According to rVV10, MoSeTe (space group P3̄m1) has a volume of 24 Å³ per atom.